[HSE06 ΔSCF] HfO2 on Ga-terminated GaAs(001), mean line of the regular As atoms inside the GaAs in a stack (remark: one small model of the interface): E_B(As 3d, solid, from GaAs VBM) − E_B(As 3d, AsH₃ gas, from E_vac) = -8.34 eV
[PBEsol ΔSCF on HSE06 geometries] Al2O3 on As-terminated In0.5Ga0.5As(001), mean line of the regular As atoms inside the In0.5Ga0.5As in a stack (remark: one small model of the interface; the alloy is an ordered stand-in): E_B(As 3d, solid, from In₀.₅Ga₀.₅As VBM) − E_B(As 3d, AsH₃ gas, from E_vac) = -8.05 eV
[HSE06 ΔSCF] Al2O3 on In-terminated InAs(001), mean line of the regular As atoms inside the InAs in a stack (remark: one small model of the interface): E_B(As 3d, solid, from InAs VBM) − E_B(As 3d, AsH₃ gas, from E_vac) = -8.62 eV